* O vacancy with added N near the amorphous Al₂O₃/amorphous InGaZnO₄ interface, at a depth of 1.5 Å in amorphous InGaZnO₄ from interface 1: DFT-r2SCAN (remark: one site in one model; a nearby site is lower; a lower state of another sort isn't counted; a lower structure may be missing; the defect moves or rebonds away from this site; not checked against measurements) passivation reaction energy (negative if exothermic) exchanging atoms with N2 molecules (Fermi level at mid-gap of amorphous InGaZnO4) 1.62 eV, passivation reaction energy (negative if exothermic) from NH3, releasing 3/2 H2 (Fermi level at mid-gap of amorphous InGaZnO4) 2.61 eV